{"formula": "bare W(110)", "case": "reaction CH3O3S* → CH3O2S* + O* at a full inhibitor layer of methanesulfonic acid (bound by MeSO3H → CH3SO3* + ½ H2; 6.1 per nm²), 1.48 nm² cell", "xc": "rev-vdW-DF2//r2SCAN+rVV10", "remark": "r2SCAN+rVV10 missed its lab check on layers' densities and losses", "reaction barrier [eV]": 1.17}
{"formula": "the reaction HI* → H* + I* on Al/Ni-terminated NiAl(110)", "xc": "r2SCAN+rVV10//rev-vdW-DF2", "remark": "the same calculation in rev-vdW-DF2 missed its lab check; no saddle, as the path falls straight to the products; the top lies below the separated reactants or products", "energy barrier of the proposed pathway from the adsorbed reactant [eV]": -0.01, "energy of the highest point on the proposed path relative to the gas-phase reactant [eV]": -0.38}
{"formula": "Cl at the Σ11 (113)[1-10] symmetric tilt grain boundary in fcc Cu", "case": "1.18 solute atoms per nm²", "xc": "RPBE", "remark": "the same calculation in r2SCAN missed its lab check", "segregation energy at the most stable site, relative to the most stable site in bulk Cu (negative = bound) [eV]": -0.42}
{"formula": "O2 dissociation (O2* → 2 O*) on Rh(111) with 3.0 preadsorbed CH2CHCH2 per nm²", "case": "supercell area of 1.01 nm²", "xc": "harmonic transition-state theory on r2SCAN+rVV10//rev-vdW-DF2", "remark": "the same calculation in rev-vdW-DF2 missed its lab check on clean surfaces' barriers; any barrier to entering the layer is left out; the slab's lower magnetic state isn't used", "log₁₀ of the reaction probability per gas-surface collision at 300 °C, without blocking by the layer": 0.0}
{"formula": "O vacancy with two H inside, in amorphous InGaZnO (cation ratio In:Ga:Zn = 2:1:2)", "xc": "HSE06", "remark": "a learned potential made the glass; not checked against measurements; a larger cell would probably lower r2SCAN's barrier at some sites", "SD across sites of the lowest single-hop E_a (2 M–H → M–H + OH, charge state 0) [eV]": 0.35, "σ over sites of the lowest single-step E_a (2 M–H → H2, q = 0) [eV]": 0.40}
{"formula": "cubic CeO2", "case": "Ge substituting for Ce", "xc": "DD-RSH-CAM", "zero-phonon line energy E_ZPL for capture of an electron by the defect with charge +3 [eV]": 3.47, "d_FC (electron capture, initial charge state +3) [eV]": 1.48, "⟨ħω⟩ (e⁻ capture, initial q = +3) [meV]": 93, "classical electron capture barrier ΔE_b (initial charge +3) [eV]": 0.67, "PL band maximum ħω_max for radiative capture of a CBM electron in charge state +3 [eV]": 1.99, "emission FWHM at 300 K for electron capture in charge state +3 [eV]": 0.90}
{"formula": "CH2CH* → CH2* + CH* on Mo(110)", "xc": "rev-vdW-DF2", "remark": "not checked against measurements", "reaction energy for separately adsorbed reactants and products [eV]": -0.38}
{"formula": "amorphous multicomponent oxide with In, Ga and Zn cations in a mole ratio of 3:1:1", "case": "O atom (neighbours In at 2.02 Å (which has 5 O), In at 2.06 Å (6 O), In at 2.09 Å (6 O)), quenched, defect-free, sample ID 4, 1 eV broadening applied, energy calibrant: measured ZnO peak", "xc": "r2SCAN with a full core hole", "remark": "such values missed their lab check; a learned potential made the glass", "O K-edge absorption onset at a cross section of 0.25 Mb [eV]": 531.31, "center of mass of the O K-edge XAS spectrum between 528 and 548 eV [eV]": 538.87, "photon energy of the 1st of 3 absorption maxima at the oxygen K edge [eV]": 532.9, "O K-edge XAS peak position (peak 2 of 3) [eV]": 540.3, "position of the 3rd of 3 oxygen K-edge X-ray absorption peaks [eV]": 543.2}
{"formula": "a-SiO2 surface at a coverage of 4.1 Si-CH3 nm⁻²", "case": "etch step (*O)3Si(CH3) + HF(g) + NH3(g) → (*O)2SiF(CH3) + *OH + NH3(g) (HF breaking the Si-O back bond, with NH3 as the proton's relay), at the Si atom initially coordinated to three O at 1.61, 1.64 and 1.66 Å and one C at 1.84 Å, breaking the 1.66 Å bond, 1.45 nm² supercell", "xc": "HSE06-D3(BJ)//r2SCAN+rVV10", "remark": "not checked against measurements; may include the release of crowding strain; one patch of a glass that a learned potential made; one site of one small amorphous model", "E_rxn (non-interacting products minus non-interacting reactants) [eV]": -1.56, "energy change on forming the adsorbed products from the separated reactants [eV]": -2.33}
{"formula": "gas-phase reaction HfCp(OiPr)3 → HfCp(OiPr)2 + OiPr", "xc": "PBE0-D3(BJ)", "d(Hf-O) to the leaving ligand in the reactant [angstrom]": 1.927, "total Wiberg-Mayer bond index to the leaving ligand": 0.98, "compliance-based force constant of the bond that breaks [N/m]": 338, "net Bader charge on the leaving group in the reactant [e]": -0.67, "electronic dissociation energy to frozen fragments [kJ mol⁻¹]": 503}
{"formula": "layered hexagonal (held flat) Al0.67Sc0.33N with Mg on 8.33% of the cation sites and Hf on 8.33% of the cation sites", "case": "stress-free, one quasi-random Al24Sc16Hf4Mg4N48 cell", "xc": "r²SCAN", "remark": "not checked against measurements", "unit-cell edge length a [angstrom]": 3.493, "lattice constant c [angstrom]": 4.361}
{"formula": "Pt(111) with 0.9 Cl per nm² on its terrace", "case": "etch step *PtCl2 + *Cl → PtCl3(g) (the Pt is an adatom, and takes Cl from the terrace), 1.07 nm² cell", "xc": "transition-state theory on rev-vdW-DF2//r2SCAN+rVV10", "remark": "not checked against measurements; a higher saddle may lie on the way; its electronic state is in doubt; the products lie above the transition state", "decimal logarithm of the rate constant for surmounting the barrier (s⁻¹) at T = 25 °C": 4.2, "decimal logarithm of the rate constant for surmounting the barrier (s⁻¹) at T = 250 °C": 7.9, "decimal logarithm of the rate constant for surmounting the barrier (s⁻¹) at T = 600 °C": 9.8}